Simulation summary

Calculations on Pb$_{2}$ZnO$_{2}$I$_{2}$ (C2/m) with DD-r2SCANH with spin-orbit coupling yield a calculated band gap E$_{g}$ of 3.2 eV.